- YZn₂MoO₆ in Pca2₁: r²SCAN crystal density 5.55 g/cc, E_hull (compound itself excluded from the hull) 67 meV/atom, cohesion energy 5.33 eV atom⁻¹
- CoF3 in C2/c: r2SCAN+U maximum on-site magnetic moment 3.10 μ_B, saturation magnetisation μ_0M_s 0.00 T, energy by which FM order is favored over the best competing order -129 meV per magnetic atom; vs experimental value: CoF3 (rhombohedral VF3 type, R-3c): ordered moment 4.4 μB (for Co, neutron diffraction)
- CoInF₇ in Imm2: r2SCAN+U+rVV10 maximum on-site magnetic moment 3.16 μ_B, saturation magnetisation μ_0M_s 0.00 T, energy by which FM order is favored over the best competing order -44 meV per magnetic atom
- Mn4W2O9 in Cc: r2SCAN+U crystal density 7.01 g/cc, E_hull (compound itself excluded from the hull) 61 meV/atom
- alpha-thorium silicate: r²SCAN net spin moment 0.00 Bohr magnetons per atom
- CrTc₂O₂F₇ in C2/c: r2SCAN+U volume 12.6 Å^3/atom
- GeNbSb2O5 in P21, no spin: r2SCAN+rVV10 volume 15.5 Å^3/atom
- MgFe₃Cu₂Al₄ in P4/mmm: rev-vdW-DF2 volume 12.6 Å^3/atom